regular N atom (as a self-trapping site) near the interface of SiO2 on Si3N4, 6.2 Å into the amorphous Si3N4 from interface 2, at a site bonded to 3 Si, Fermi level at the VBM of amorphous Si3N4
functional: HSE
remark: one site in one model; not checked against measurements
E_form in charge state q = 0, referenced to the as-built neutral configuration: 0.00 eV

regular Hf atom (as a self-trapping site) near the interface of La-doped HfO2/SiO2 on Si(001), 0.7 Å into the amorphous HfO2 from interface 2, the first interface of SiO2 with HfO2, at a site bonded to 5 O, Fermi level at the VBM of Si
functional: r²SCAN
remark: one site in one model; not checked against measurements
E_form in charge state q = 0, referenced to the as-built neutral configuration: 0.00 eV